{"formula": "alpha-quartz SiO2", "sg": "P3221", "case": "Mg on Si's site next to interstitial H, in its lowest form at each charge", "xc": "HSE06", "remark": "the supercell may bias an open shell's anisotropy; not checked against measurements", "transition level above the valence band top at a hydrostatic volume change of -1.5% (0/-1) [eV]": 1.965, "transition level above the valence band top at a hydrostatic volume change of +1.5% (0/-1) [eV]": 2.022, "transition level above the valence band top at -2% biaxial strain in the (001) plane (0/-1) [eV]": 1.920, "transition level above the valence band top at +2% biaxial strain in the (001) plane (0/-1) [eV]": 2.094, "transition level above the valence band top at -1% strain under uniaxial stress along [100] in the most favourable orientation (0/-1) [eV]": 1.988, "transition level above the valence band top at +1% strain under uniaxial stress along [100] in the most favourable orientation (0/-1) [eV]": 2.012}